First-principles data

crystal & space group & theory & remark & average electron effective mass [mₑ] \\
\hline
RbNaSe & P4/nmm, No. 129 & GAM & - & 0.23 \\
In$_5$Ga$_2$P$_3$As$_4$ & R3m, No. 160 & AK13 & - & 0.10 \\
B$_2$CS & I-42d, No. 122 & LDA & - & 0.35 \\
HfSn$_2$SSe$_5$ & P3m1, No. 156 & r2SCAN+D3(BJ) & - & 0.41 \\
Cs$_2$KCoH$_6$ & Fm-3m, No. 225 & r2SCAN+rVV10 & - & 1.12 \\
PbZn$_3$Se$_2$Te$_2$ & Cm, No. 8 & LDA & - & 0.16 \\
Li$_2$CaSiSe$_4$ & I-4, No. 82 & OFR2 & - & 0.71 \\
RbTaOI2Br2 & C2 & PBEsol & - & 1.03 \\
MgBeSn$_2$As$_4$ & I-4, No. 82 & rSCAN & doubtful & 0.09 \\
YPSe$_4$ & P-1, No. 2 & r2SCAN+D3(BJ) & - & 0.68 \\
Rb$_2$TiBr$_2$Cl$_4$ & I4/mmm, No. 139 & PBEsol & doubtful & 1.98 \\
RbKAu2C4 & I4/mmm & PBEsol+D3(BJ) & doubtful & 0.48 \\